Computed values

According to ωB97M-V//ωB97X-D3(BJ), gaseous SnHI2 (name: hydridodiiodotin) (remark: not checked against measurements; probably a little low, as the bonds to iodine come out too short) has an EA_v of 2.56 eV and a first VDE of the corresponding monoanion of 3.65 eV.